Simulation summary

pristine (0001) facet of α-phase Al2O3, surface Al atom (bonded to 5 O; 1.6 Å below the adsorbate-free surface's top heavy atom; one of 2 alike) beside intact adsorbed MoOCl4, adsorbed at a surface density of 0.73 × 10¹⁴ per cm² | r²SCAN ΔSCF on r²SCAN+rVV10 geometries (remark: its lab check passed, but had no case like this; partly dissociated, with a bond stretched by over 18%; a bond of the surface opens) | core-level Al 2p3/2 binding-energy shift (relative to the substrate's own line): -0.02 eV | initial-state part of the Al 2p3/2 shift (relative to the substrate's own line): -0.09 eV | final-state (screening) part of the Al 2p3/2 shift (relative to the substrate's own line): 0.07 eV